DFT results

At the PET-MAD-S 1.6+D3(BJ) (machine-learned potential) level, Al2InNP2 (P3m1) (in the GaAl2NP2 lattice) shows a minimum optical phonon frequency ω_min at the Γ point (imaginary modes negative) of 51.39 1/cm.

At the HSE06@PBE level, Nb2HfGeO8 (Cm) shows a calculated min. direct gap of 3.104 eV.